DFT results

GFN1-xTB (tight binding) predicts that TiO2 [P3121] (-0.75% uniaxial strain along [0001]) has a strain energy of 0.130 meV per atom and a uniaxial stress (+ tensile, − compressive) of -0.346 GPa.

PET-OMAD-S+D3(BJ) (machine-learned potential) gives GeSc2TiO6 [R3] (-1% biaxial strain in the (0001) plane) a strain energy of 1.904 meV per atom and an average in-plane normal stress (+ tensile, − compressive) of -2.603 GPa.

PBE predicts that Al3GaIn2N6 [Cm] (-0.75% biaxial strain in the (001) plane) has a strain energy of 1.369 meV per atom and an average in-plane normal stress (+ tensile, − compressive) of -2.268 GPa.

SevenNet-0+D3(BJ) (machine-learned potential) predicts that HfTe5 [Cmcm] (+2% biaxial strain in the (010) plane) has a strain energy of 5.107 meV per atom and an average in-plane normal stress (+ tensile, − compressive) of 1.229 GPa.

MACE-MPA-0 (machine-learned potential) predicts that Pb4S3Se [R-3m] (-3% biaxial strain in the (0001) plane) has a strain energy of 10.49 meV per atom and an average in-plane normal stress (+ tensile, − compressive) of -2.022 GPa.

GFN1-xTB (tight binding) predicts that Si2GeSn [P3m1] (+1.5% uniaxial strain along [11-20]) has a strain energy of 1.325 meV per atom and a uniaxial stress (+ tensile, − compressive) of 1.137 GPa.

SevenNet-l3i5 (machine-learned potential) predicts that Al2Nb3Ti3C4 [P-3m1] (-1.5% biaxial strain in the (10-10) plane) has a strain energy of 6.114 meV per atom and an average in-plane normal stress (+ tensile, − compressive) of -4.976 GPa.

CHGNet 0.3.0+D3(BJ) (machine-learned potential) gives a sheet of Bi2SeTe2 (+2% uniaxial strain in its plane, at right angles to a shortest lattice vector) a strain energy of 0.247 meV per atom and a σ2D (uniaxial, tensile positive) of 0.136 N/m.

rSCAN gives PbCsCl2Br perovskite [P4/mmm] (+2.4% biaxial strain in the (100) plane) a strain energy of 7.389 meV per atom and an average in-plane normal stress (+ tensile, − compressive) of 1.276 GPa.

LDA gives GeSi11 [Cm] (-2.4% biaxial strain in the (001) plane, other dimensions held) a strain energy of 17.27 meV per atom and an average in-plane normal stress (+ tensile, − compressive) of -6.141 GPa.

PET-MAD-S 1.6 (machine-learned potential) predicts that ScYN2 [P3m1] (+3% uniaxial strain along [0001]) has a strain energy of 12.19 meV per atom and a uniaxial stress (+ tensile, − compressive) of 10.03 GPa.

PBEsol predicts that GaSc2N3 [Immm] (+3.6% uniaxial strain along [100]) has a strain energy of 15.44 meV per atom and a uniaxial stress (+ tensile, − compressive) of 12.64 GPa.

rigid-ion Morse (force field) gives hexagonal Gd2O3 [P-3m1] (+0.5% biaxial strain in the (0001) plane) a strain energy of 0.456 meV per atom and an average in-plane normal stress (+ tensile, − compressive) of 0.964 GPa.

PET-MAD-S 1.6 (machine-learned potential) predicts that Sn4S5Se2Te [Cm] (+2.25% biaxial strain in the (001) plane, other dimensions held) has a strain energy of 8.293 meV per atom and an average in-plane normal stress (+ tensile, − compressive) of 2.173 GPa.

LDA predicts that AlInPSb [R3m] (+2% biaxial strain in the (0001) plane) has a strain energy of 8.459 meV per atom and an average in-plane normal stress (+ tensile, − compressive) of 2.486 GPa.

PET-MAD-S 1.6 (machine-learned potential) gives Ge3Si3N8 [Pm] (-0.8% biaxial strain in the (010) plane) a strain energy of 2.220 meV per atom and an average in-plane normal stress (+ tensile, − compressive) of -3.935 GPa.

MACE-MPA-0 (machine-learned potential) gives TiSi [Cmmm] (+0.5% biaxial strain in the (010) plane) a strain energy of 0.300 meV per atom and an average in-plane normal stress (+ tensile, − compressive) of 0.627 GPa.

PBE gives a sheet of MoWS2Te2 (+2% biaxial strain in its plane) a strain energy of 10.32 meV per atom and an average in-plane stress σ2D (+ tensile, − compressive) of 2.526 N/m.

PET-OMat-S (machine-learned potential) gives AlCuAsCl [R3m] (+2.4% biaxial strain in the (0001) plane, other dimensions held) a strain energy of 9.480 meV per atom and an average in-plane normal stress (+ tensile, − compressive) of 2.640 GPa.

PBEsol gives CoPdOS [R3m] (+1.2% uniaxial strain along [0001]) a strain energy of 2.223 meV per atom and a uniaxial stress (+ tensile, − compressive) of 4.604 GPa.

GFN1-xTB (tight binding) gives MoW2SnS8 [P3m1] (-3% uniaxial strain along [11-20]) (remark: doubtful: it relaxed to a cell whose proportions differ from the given one's by over 8%) a strain energy of 9.345 meV per atom and a uniaxial stress (+ tensile, − compressive) of -6.057 GPa.

GFN1-xTB (tight binding) predicts that rock-salt PbSe [Fm-3m] (+1% uniaxial strain along [110]) has a strain energy of 0.529 meV per atom and a uniaxial stress (+ tensile, − compressive) of 0.691 GPa.

PBEsol predicts that tetragonal TiSrO3 (+2% uniaxial strain along [001]) has a strain energy of 3.786 meV per atom and a uniaxial stress (+ tensile, − compressive) of 5.031 GPa.

PBEsol predicts that LiOH [R3m] (-4.5% uniaxial strain along [0001]) has a strain energy of 5.532 meV per atom and a uniaxial stress (+ tensile, − compressive) of -4.713 GPa.